Computed values

Calculations on cubic InTiNi2 [Fm-3m, no. 225] with DFT (PBEsol) yield a shear modulus of 51 GPa and a Young's modulus of 138 GPa.
Calculations on monoclinic Al2Si3C4O [P21, no. 4] with r²SCAN+rVV10 yield a shear modulus of 142 GPa and a Young's modulus of 344 GPa.
Calculations on tetragonal PtIr2Er [P4/mmm, no. 123] with DFT (PBEsol) yield a shear modulus of 127 GPa and a Young's modulus of 324 GPa.
Calculations on tetragonal VAl2O4 [P4122, no. 91] with r2SCAN meta-GGA yield a shear modulus of 109 GPa and a Young's modulus of 280 GPa.
In experiments on SiC (phase not stated), the shear modulus is 179 GPa (ceramic, 293 K, sintered). In experiments on SiC (α (hexagonal), P63mc), the Young's modulus is 440 GPa. Calculations on 36H-SiC [P3m1] with r2SCAN meta-GGA yield a shear modulus of 203 GPa and a Young's modulus of 469 GPa.
Calculations on ZrTa2C2 [Immm] with r2SCAN meta-GGA yield a shear modulus of 143 GPa and a Young's modulus of 352 GPa.